Computed values

the gas-phase ion-pair formation e⁻ + SnCl2(NMe2)2 → SnCl2(NMe2)⁻ + NMe2⁺ (rearranged) + e⁻; PBE0-D3(BJ)//ωB97X-D3(BJ) (remark: not checked against measurements); thermochemical threshold Eth(0 K) 4.87 eV
gas-phase dissociative ionization e⁻ + Sc(NH2)(OEt)2 → Sc(OEt)2 + NH2⁺ + 2 e⁻; PBE0-D3(BJ)//ωB97X-D3(BJ) (remark: not checked against measurements); thermochemical threshold Eth(0 K) 15.19 eV
the gas-phase dissociative ionization e⁻ + SnEt2Cl2 → SnEtCl2 + C2H5⁺ + 2 e⁻; CCSD(T)//ωB97X-D3(BJ) (remark: not checked against measurements); thermochemical threshold Eth(0 K) 10.87 eV
gas-phase dissociative ionization e⁻ + Ru(CO)2(tBu-dad) → Ru(CO)(tBu-dad)⁺ (rearranged) + CO + 2 e⁻, tBu-dad: 1,4-di-tert-butyl-1,4-diazabutadiene; B2GP-PLYP-D3(BJ)//ωB97X-D3(BJ) (remark: not checked against measurements; a ground state's spin is unsure); thermochemical threshold Eth(0 K) 8.01 eV
gas-phase DEA channel Fe(CO)4(N2) + e⁻ → Fe(CO)3(N2)⁻ + CO; ωB97M-V//ωB97X-D3(BJ) (remark: not checked against measurements; the double hybrid and the other functionals disagree); thermochemical threshold Eth(0 K) -0.42 eV
electron-impact ion-pair formation from gas-phase YCl2(NiPr2) giving rearranged YCl(NiPr2)⁺ and Cl⁻; B2GP-PLYP-D3(BJ)//ωB97X-D3(BJ) (remark: not checked against measurements); thermochemical threshold Eth(0 K) 7.27 eV
EI fragmentation Cr(CO)5(OH2) + e⁻ → [CO]⁺ + Cr(CO)4(OH2) + 2e⁻ (gas phase); ωB97M-V//ωB97X-D3(BJ) (remark: not checked against measurements); thermochemical threshold Eth(0 K) 15.50 eV
gas-phase dissociative ionization e⁻ + Ru(dmae) → Ru + dmae⁺ (rearranged) + 2 e⁻, dmae: 2-dimethylaminoethoxo; CCSD(T)//ωB97X-D3(BJ) (remark: not checked against measurements; a ground state's spin is unsure; spin-contaminated; an atom's spin-orbit lowering may be too small); thermochemical threshold Eth(0 K) 8.03 eV
gas-phase dissociative electron attachment e⁻ + Cu(nacnac)(CNMe) → Cu(nacnac) + CNMe⁻ (as loosely held pieces), CNMe: methyl isocyanide, nacnac: N,N'-dimethyl-2,4-pentanediiminato; PBE0-D3(BJ)//ωB97X-D3(BJ) (remark: not checked against measurements); thermochemical threshold Eth(0 K) 1.86 eV
gas-phase DI of M = Nb(iPr)Cl4, e⁻ + M → NbCl4 + iPr⁺ + 2 e⁻; PBE0-D3(BJ)//ωB97X-D3(BJ) (remark: not checked against measurements); thermochemical threshold Eth(0 K) 8.73 eV
gas-phase ion-pair formation e⁻ + Zr(vinyl)4 → Zr(vinyl)3⁺ (rearranged) + C2H3⁻ + e⁻; CCSD(T)//ωB97X-D3(BJ) (remark: not checked against measurements); thermochemical threshold Eth(0 K) 8.47 eV
gas-phase dissociative ionization e⁻ + ZrCl3(dmae) → ZrCl3 + dmae⁺ (rearranged) + 2 e⁻, dmae: 2-dimethylaminoethoxo; r2SCAN-D4//ωB97X-D3(BJ) (remark: not checked against measurements); thermochemical threshold Eth(0 K) 10.27 eV
gas-phase dissociative ionization e⁻ + FeCpMe(CO)2 → FeCp(CO)2⁺ + CH3 + 2 e⁻; PBE0-D3(BJ)//ωB97X-D3(BJ) (remark: not checked against measurements); thermochemical threshold Eth(0 K) 8.69 eV
gas-phase dissociative electron attachment e⁻ + LaCl2(OtBu) → LaCl2 + OtBu⁻; r2SCAN-D4//ωB97X-D3(BJ) (remark: not checked against measurements); thermochemical threshold Eth(0 K) 3.15 eV
reaction Co(CO)2(NO)(PH3)(g) + e⁻ → Co(CO)2(NO)⁺(g) + PH3(g) + 2e⁻; CCSD(T)//ωB97X-D3(BJ) (remark: not checked against measurements; some of this molecule's thresholds have a large triples correction); thermochemical threshold Eth(0 K) 9.24 eV
gas-phase DEA channel Cr(CO)4(NH3) + e⁻ → Cr(CO)4⁻ + NH3; ωB97M-V//ωB97X-D3(BJ) (remark: not checked against measurements); thermochemical threshold Eth(0 K) -0.23 eV
e⁻ + Mg(OH)(hexafluoroacetylacetonate) → Mg(OH) + rearranged hexafluoroacetylacetonate⁺ + 2 e⁻ in the gas phase, hfac: hexafluoroacetylacetonato; PBE0-D3(BJ)//ωB97X-D3(BJ) (remark: not checked against measurements); thermochemical threshold Eth(0 K) 15.27 eV
process TaCl5(NH3)(g) + e⁻ → TaCl4(NH3)(g) + Cl⁺(g) + 2e⁻; CCSD(T)//ωB97X-D3(BJ) (remark: not checked against measurements); thermochemical threshold Eth(0 K) 16.65 eV
the gas-phase dissociative ionization e⁻ + MnCp(C2Me2)(CO) → MnCp(C2Me2) + CO⁺ + 2 e⁻, C2Me2: 2-butyne; r2SCAN-D4//ωB97X-D3(BJ) (remark: not checked against measurements; a ground state's spin is unsure); thermochemical threshold Eth(0 K) 14.86 eV
gas-phase DEA channel WOF4(AsH3) + e⁻ → WOF4⁻ + AsH3; CCSD(T)//ωB97X-D3(BJ) (remark: not checked against measurements; some of this molecule's thresholds have a large triples correction); thermochemical threshold Eth(0 K) -2.06 eV
gas-phase dissociative electron attachment e⁻ + LaCp2Br → LaCpBr⁻ + Cp; ωB97M-V//ωB97X-D3(BJ) (remark: not checked against measurements; spin-contaminated); thermochemical threshold Eth(0 K) 3.73 eV
gas-phase dissociative ionization e⁻ + Mg(SiMe3)2 → Mg(SiMe3) + SiMe3⁺ + 2 e⁻; B2GP-PLYP-D3(BJ)//ωB97X-D3(BJ) (remark: not checked against measurements); thermochemical threshold Eth(0 K) 8.41 eV
gas-phase ion-pair formation e⁻ + ZrH(iPr)3 → ZrH(iPr)2⁺ (rearranged) + iPr⁻ + e⁻; B2GP-PLYP-D3(BJ)//ωB97X-D3(BJ) (remark: not checked against measurements); thermochemical threshold Eth(0 K) 8.31 eV
gas-phase dissociative ionization e⁻ + Nb(SiMe3)Cl4 → Nb(SiMe3)Cl3⁺ + Cl + 2 e⁻; B2GP-PLYP-D3(BJ)//ωB97X-D3(BJ) (remark: not checked against measurements; a ground state's spin is unsure); thermochemical threshold Eth(0 K) 10.50 eV